Calculated properties

Q: What does LAK on r2SCAN geometries give for an O atom (bonded to 1 In and 2 Ga; 2.70 Å from the defect) at interstitial H (charge -1; as a hydroxyl; nearest metals Ga at 2.3 Å, Zn at 2.5 Å, Zn at 2.6 Å, In at 3.0 Å and Zn at 3.1 Å) in a-InGaZnO4 (cooling rate 3 K/ps) (remark: such values missed their lab check; a learned potential made the glass; it may ionize in a larger cell; metals trap two of the electrons, and in HSE06 such forms are almost never as stable as charge +1)?
A: The ¹⁷O quadrupolar coupling constant C_Q is 5.48 MHz.